Computed values

formula; functional; EBP − E_CBM (shifted) [eV]
α-gallium oxyhydroxide; derived from HSE06 and from an estimate of the branch point (r²SCAN+rVV10); -1.155